## Fr2LuAgI3Br3 (space group Fmm2)
B3PW91 results
remark: doubtful: it includes the strain energy of another functional's geometry
energy of mixing from Fr2LuAgBr6 and Fr2LuAgI6 in the Fm-3m structure: 4.933 meV/atom